First-principles data

| Formula | Symmetry | Case | Method | Result | experiment |
|---|---|---|---|---|---|
| Ca<sub>4</sub>O<sub>2</sub>F<sub>6</sub> | #65 | - | r²SCAN+rVV10 | mass per unit volume 3.20 g/cm³; formation energy ΔE<sub>cp</sub> relative to the most competing phases 94 meV atom⁻¹; cohesive energy 5.34 eV/atom | - |
| Rb2BaGeTe4 | I-42m | - | r²SCAN+rVV10 | mass per unit volume 4.82 g/cm³; formation energy ΔE<sub>cp</sub> relative to the most competing phases 39 meV atom⁻¹; cohesive energy 3.32 eV/atom | - |
| LiAg2SbSeS3 | P1 | - | DFT (r2SCAN) | mass per unit volume 4.48 g/cm³; formation energy ΔE<sub>cp</sub> relative to the most competing phases 21 meV atom⁻¹; cohesive energy 3.10 eV/atom | - |
| BaLa2Mn3Sn3 | P4/nmm | - | DFT (r2SCAN) | mass per unit volume 6.17 g/cm³; formation energy ΔE<sub>cp</sub> relative to the most competing phases 35 meV atom⁻¹; cohesive energy 3.82 eV/atom; N(E<sub>F</sub>) 0.21 per eV per atom | - |
| Sn<sub>4</sub>CdTe<sub>5</sub> | #156 | - | r²SCAN+rVV10 | mass per unit volume 6.16 g/cm³; formation energy ΔE<sub>cp</sub> relative to the most competing phases 21 meV atom⁻¹; cohesive energy 3.05 eV/atom | - |
| Pb3Te2Se | P-3m1 | - | r²SCAN+rVV10 | mass per unit volume 8.18 g/cm³; formation energy ΔE<sub>cp</sub> relative to the most competing phases 7 meV atom⁻¹; cohesive energy 3.38 eV/atom | - |
| Sn<sub>17</sub>Hg<sub>2</sub> | #227 | - | r²SCAN+rVV10 | mass per unit volume 5.94 g/cm³; formation energy ΔE<sub>cp</sub> relative to the most competing phases 25 meV atom⁻¹; cohesive energy 3.15 eV/atom | - |
| Ba7Cl2F12 | P-6 | - | DFT (r2SCAN) | mass per unit volume 5.13 g/cm³; formation energy ΔE<sub>cp</sub> relative to the most competing phases 2 meV atom⁻¹; cohesive energy 5.33 eV/atom | - |
| GaHgEr | #186 | - | DFT (r2SCAN) | mass per unit volume 11.26 g/cm³; formation energy ΔE<sub>cp</sub> relative to the most competing phases -21 meV atom⁻¹; N(E<sub>F</sub>) 0.12 per eV per atom | - |
| MgHBr | #12 | - | r²SCAN+rVV10 | mass per unit volume 3.15 g/cm³; cohesive energy 2.79 eV/atom | - |
| copper antimony ditelluride | #166 | - | r²SCAN+rVV10 | mass per unit volume 6.56 g/cm³; formation energy ΔE<sub>cp</sub> relative to the most competing phases 36 meV atom⁻¹; cohesive energy 3.05 eV/atom | - |
| CaLiN | #198 | no spin | DFT (r2SCAN) | mass per unit volume 2.46 g/cm³; cohesive energy 3.59 eV/atom | - |
| ZnGaON | P3m1 | - | DFT (r2SCAN) | mass per unit volume 5.93 g/cm³; formation energy ΔE<sub>cp</sub> relative to the most competing phases -9 meV atom⁻¹; cohesive energy 4.14 eV/atom | - |
| Sc<sub>2</sub>PS | #123 | - | DFT (r2SCAN) | mass per unit volume 3.48 g/cm³; formation energy ΔE<sub>cp</sub> relative to the most competing phases 2 meV atom⁻¹; N(E<sub>F</sub>) 0.34 per eV per atom | - |
| Al<sub>6</sub>Sb<sub>4</sub>O<sub>15</sub> | #143 | - | DFT (r2SCAN) | mass per unit volume 4.39 g/cm³; formation energy ΔE<sub>cp</sub> relative to the most competing phases 20 meV atom⁻¹; cohesive energy 5.52 eV/atom | - |
| TaAu<sub>2</sub>CuTe<sub>4</sub> | #112 | - | DFT (r2SCAN) | mass per unit volume 8.12 g/cm³; formation energy ΔE<sub>cp</sub> relative to the most competing phases -4 meV atom⁻¹; cohesive energy 3.76 eV/atom | - |
| ZnMgGe<sub>2</sub>As<sub>4</sub> | #82 | - | DFT (r2SCAN) | mass per unit volume 4.70 g/cm³; formation energy ΔE<sub>cp</sub> relative to the most competing phases 16 meV atom⁻¹; cohesive energy 3.08 eV/atom | - |
| Zr<sub>8</sub>Mg<sub>3</sub>N<sub>11</sub> | #166 | - | DFT (r2SCAN) | mass per unit volume 6.15 g/cm³; formation energy ΔE<sub>cp</sub> relative to the most competing phases 43 meV atom⁻¹; cohesive energy 6.45 eV/atom; N(E<sub>F</sub>) 0.17 per eV per atom | - |
| LiInSeS | R3m | - | r²SCAN+rVV10 | mass per unit volume 4.85 g/cm³; formation energy ΔE<sub>cp</sub> relative to the most competing phases 34 meV atom⁻¹; cohesive energy 3.55 eV/atom | - |
| Hg<sub>2</sub>TeI<sub>2</sub> | #198 | - | r²SCAN+rVV10 | mass per unit volume 6.62 g/cm³; formation energy ΔE<sub>cp</sub> relative to the most competing phases 55 meV atom⁻¹; cohesive energy 1.63 eV/atom | - |
| Ni2In-type calcium fluoride | - | - | DFT (r2SCAN) | mass per unit volume 3.60 g/cm³; formation energy ΔE<sub>cp</sub> relative to the most competing phases 191 meV atom⁻¹; cohesive energy 5.33 eV/atom | CaF2 (Fm-3m): cohesive energy 1548 kJ/mol; CaF2 (cubic, Fm-3m): density 3.18 g/cm³ (293 K) |
| BiSn<sub>2</sub>Pt<sub>3</sub> | #63 | - | DFT (r2SCAN) | mass per unit volume 13.48 g/cm³; formation energy ΔE<sub>cp</sub> relative to the most competing phases 18 meV atom⁻¹; cohesive energy 4.79 eV/atom; N(E<sub>F</sub>) 0.39 per eV per atom | - |
| Al<sub>7</sub>MgO | #129 | - | DFT (r2SCAN) | mass per unit volume 2.78 g/cm³; formation energy ΔE<sub>cp</sub> relative to the most competing phases 107 meV atom⁻¹; cohesive energy 3.85 eV/atom; N(E<sub>F</sub>) 0.28 per eV per atom | - |
| Re<sub>12</sub>Tl<sub>3</sub>Rb<sub>6</sub>Cs<sub>3</sub>Te<sub>29</sub>Se | #146 | - | r²SCAN+rVV10 | mass per unit volume 6.45 g/cm³; formation energy ΔE<sub>cp</sub> relative to the most competing phases 22 meV atom⁻¹ | - |